First-principles data

Au3Mg2Cu2 (space group I4mm); optB88-vdW (remark: doubtful: it includes the strain energy of another functional's geometry); excess enthalpy over a mechanical mixture of I4/mmm Au3Mg4 and I4/mmm Au3Cu4 -41.05 meV/atom